compound & symmetry & method & remark & result & measured \\
\hline
C12H16K2N12O16Zn & C2/m & r2SCAN and r2SCAN+rVV10 & - & ion-clamped dielectric constant 2.63; ε$_{ionic}$ 2.34; refractive index (RI) 1.62; birefringence magnitude 0.284; reflectance in the transparent region below the gap 0.056; electronic part of the polarisability (α$_{el}$) 46.9 Å³ per formula unit & - \\
Cs$_{2}$CoF$_{6}$ & Fm$\bar{3}$m & HSE06 & - & ion-clamped dielectric constant 2.21; refractive index (RI) 1.49; birefringence magnitude 0.000; reflectance in the transparent region below the gap 0.038; electronic part of the polarisability (α$_{el}$) 12.1 Å³ per formula unit & - \\
Pb$_{6}$LaO$_{7}$Cl & C2/m & HSE06 & - & ion-clamped dielectric constant 5.10; refractive index (RI) 2.26; birefringence magnitude 0.080; reflectance in the transparent region below the gap 0.149; electronic part of the polarisability (α$_{el}$) 42.3 Å³ per formula unit & - \\
Rb$_{2}$Ba$_{6}$Sb$_{5}$HO & I4/mcm & r2SCAN and r2SCAN+rVV10 & - & ion-clamped dielectric constant 7.00; ε$_{ionic}$ 7.53; refractive index (RI) 2.65; birefringence magnitude 0.301; reflectance in the transparent region below the gap 0.204; electronic part of the polarisability (α$_{el}$) 86.9 Å³ per formula unit & - \\
Li$_{3}$VF$_{6}$ & Pna2$_{1}$ & HSE06 & - & ion-clamped dielectric constant 2.13; refractive index (RI) 1.46; birefringence magnitude 0.035; reflectance in the transparent region below the gap 0.035; electronic part of the polarisability (α$_{el}$) 6.56 Å³ per formula unit & - \\
Ba$_{2}$CoGe$_{2}$O$_{7}$ & P$\bar{4}$2$_{1}$m & r2SCAN+U and HSE06 & - & ion-clamped dielectric constant 3.05; ε$_{ionic}$ 5.79; refractive index (RI) 1.75; birefringence magnitude 0.004; reflectance in the transparent region below the gap 0.074; electronic part of the polarisability (α$_{el}$) 19.0 Å³ per formula unit & - \\
CsCeS2 & R-3m & r2SCAN+rVV10 and HSE06 & - & ion-clamped dielectric constant 4.38; ε$_{ionic}$ 6.85; refractive index (RI) 2.09; birefringence magnitude 0.145; reflectance in the transparent region below the gap 0.125; electronic part of the polarisability (α$_{el}$) 15.9 Å³ per formula unit & - \\
Li$_{2}$B$_{2}$S$_{5}$ & Cmcm & r2SCAN & - & ion-clamped dielectric constant 3.82; ε$_{ionic}$ 2.13; refractive index (RI) 1.96; birefringence magnitude 0.389; reflectance in the transparent region below the gap 0.105; electronic part of the polarisability (α$_{el}$) 20.7 Å³ per formula unit & - \\
LaYS$_{3}$ & Pnma & r2SCAN and r2SCAN+rVV10 & - & ion-clamped dielectric constant 6.21; ε$_{ionic}$ 13.2; refractive index (RI) 2.49; birefringence magnitude 0.076; reflectance in the transparent region below the gap 0.183; electronic part of the polarisability (α$_{el}$) 19.0 Å³ per formula unit & - \\
Cu$_{2}$C$_{5}$NH$_{4}$SBr & Pc & HSE06 & - & ion-clamped dielectric constant 3.82; refractive index (RI) 1.96; birefringence magnitude 0.267; reflectance in the transparent region below the gap 0.105; electronic part of the polarisability (α$_{el}$) 21.0 Å³ per formula unit & - \\
beta-BaZr(PO$_{4}$)$_{2}$ & - & r2SCAN & has imaginary modes & ion-clamped dielectric constant 2.92; refractive index (RI) 1.71; birefringence magnitude 0.004; reflectance in the transparent region below the gap 0.069; electronic part of the polarisability (α$_{el}$) 17.0 Å³ per formula unit; ω$_{LO}$,max 1209 cm^-1 & - \\
CdZn4S5 & P3m1 & HSE06 & - & ion-clamped dielectric constant 5.14; refractive index (RI) 2.27; birefringence magnitude 0.041; reflectance in the transparent region below the gap 0.150; electronic part of the polarisability (α$_{el}$) 28.6 Å³ per formula unit & Cd0.2Zn0.8S (alloy): electronic permittivity = 5.1 (infrared reflection) \\
SrCd2Sb2 & P-3m1 & HSE06 & - & ion-clamped dielectric constant 12.1; refractive index (RI) 3.47; birefringence magnitude 0.216; reflectance in the transparent region below the gap 0.306; electronic part of the polarisability (α$_{el}$) 28.4 Å³ per formula unit & - \\
Zr$_{3}$O$_{3}$N$_{2}$ & Cmcm & r2SCAN & - & ion-clamped dielectric constant 5.36; ε$_{ionic}$ 13.6; refractive index (RI) 2.32; birefringence magnitude 0.237; reflectance in the transparent region below the gap 0.158; electronic part of the polarisability (α$_{el}$) 16.2 Å³ per formula unit & - \\
SrSc2S4 & Pnma & r2SCAN & - & ion-clamped dielectric constant 6.46; ε$_{ionic}$ 10.4; refractive index (RI) 2.54; birefringence magnitude 0.123; reflectance in the transparent region below the gap 0.190; electronic part of the polarisability (α$_{el}$) 23.4 Å³ per formula unit & - \\
2H-WTe$_{2}$ & - & HSE06 & - & ion-clamped dielectric constant 13.8; refractive index (RI) 3.71; birefringence magnitude 1.297; reflectance in the transparent region below the gap 0.331; electronic part of the polarisability (α$_{el}$) 14.9 Å³ per formula unit & - \\
Y$_{3}$O$_{4}$Br & Cmcm & HSE06 & - & ion-clamped dielectric constant 3.62; refractive index (RI) 1.90; birefringence magnitude 0.018; reflectance in the transparent region below the gap 0.097; electronic part of the polarisability (α$_{el}$) 15.4 Å³ per formula unit & - \\
Ba2In5As5 & Pnma & r2SCAN and r2SCAN+rVV10 & - & ion-clamped dielectric constant 12.8; ε$_{ionic}$ 8.90; refractive index (RI) 3.58; birefringence magnitude 0.108; reflectance in the transparent region below the gap 0.318; electronic part of the polarisability (α$_{el}$) 64.8 Å³ per formula unit & - \\
W$_{2}$MoSe$_{4}$S$_{2}$ & P3m1 & r2SCAN and r2SCAN+rVV10 & - & ion-clamped dielectric constant 11.2; ε$_{ionic}$ 0.15; refractive index (RI) 3.35; birefringence magnitude 1.450; reflectance in the transparent region below the gap 0.292; electronic part of the polarisability (α$_{el}$) 33.8 Å³ per formula unit & - \\
Sr$_{3}$Al$_{4}$O$_{9}$ & P$\bar{1}$ & HSE06 & - & ion-clamped dielectric constant 2.72; refractive index (RI) 1.65; birefringence magnitude 0.006; reflectance in the transparent region below the gap 0.060; electronic part of the polarisability (α$_{el}$) 20.0 Å³ per formula unit & - \\
RbScCr2O8 & C2/m & HSE06 & - & ion-clamped dielectric constant 3.03; refractive index (RI) 1.74; birefringence magnitude 0.125; reflectance in the transparent region below the gap 0.073; electronic part of the polarisability (α$_{el}$) 19.7 Å³ per formula unit & - \\
RbCuPdF5 & Pnma & r2SCAN and HSE06 & - & ion-clamped dielectric constant 2.51; ε$_{ionic}$ 3.17; refractive index (RI) 1.59; birefringence magnitude 0.084; reflectance in the transparent region below the gap 0.051; electronic part of the polarisability (α$_{el}$) 9.67 Å³ per formula unit & - \\
CuSbBO$_{5}$ & C2/c & HSE06 & - & ion-clamped dielectric constant 3.76; refractive index (RI) 1.94; birefringence magnitude 0.167; reflectance in the transparent region below the gap 0.102; electronic part of the polarisability (α$_{el}$) 9.54 Å³ per formula unit & - \\
BaSb2F12 & P-1 & r2SCAN and r2SCAN+rVV10 & - & ion-clamped dielectric constant 2.22; ε$_{ionic}$ 3.54; refractive index (RI) 1.49; birefringence magnitude 0.022; reflectance in the transparent region below the gap 0.039; electronic part of the polarisability (α$_{el}$) 14.3 Å³ per formula unit & - \\